Simulation summary

compound	space group	theory	remark	formation energy [eV/atom]
HgCu₈	I4/mmm	r²SCAN	-	0.07
Ge₄SO₇	R3	r²SCAN	doubtful: it includes the strain energy of another functional's geometry	-1.22
AsS₂	P6₃/mmc	vdW-DF3-opt2	-	0.14
Sr2Sn3O8	C2/m	HSE	-	-2.19